Calculated properties

## hydroxylated wurtzite ZnO(0001) surface with 5.6 OH per nm² in bridge sites, surface O atom (bonded to 3 Zn, and to Zn of the adsorbate; level with the adsorbate-free surface's top heavy atom) beside the adsorbed product of the step O-H* + ZnEt2 → O-ZnEt* + C2H6, adsorbed at a surface density of 0.92 × 10¹⁴ per cm²
r2SCAN ΔSCF on r2SCAN+rVV10 geometries results
remark: its lab check passed, but had no case like this; the slab has an unscreened polarization field; the product may have lower forms
final-state contribution to the O 1s core-level shift relative to the substrate peak: -0.12 eV